Simulation summary

HSE run on LaSc3Te6 (Cmc2_1, #36) finished: formation energy = -1.5 eV/atom
r²SCAN run on Ta4C3N (Pm-3m, #221) finished: formation energy = -0.8 eV/atom
r²SCAN run on NaAgZn4Sc2O8 (P-3m1, #164) finished: formation energy = -2.2 eV/atom
r²SCAN run on ZnSi22P6H6 (R-3, #148) finished: formation energy = 0.0 eV/atom
r²SCAN run on Nb2Zn3Ga3 (Fmmm, #69) finished: formation energy = -0.3 eV/atom
HSE run on ordered Sn0.25Ge0.75O2 (Cmmm, #65) finished: formation energy = -1.7 eV/atom
r²SCAN run on BaSi(PO4)2 (C2/m, #12) finished: formation energy = -2.8 eV/atom
r²SCAN+rVV10 run on InBi2 (P-3m1, #164) finished: formation energy = 0.0 eV/atom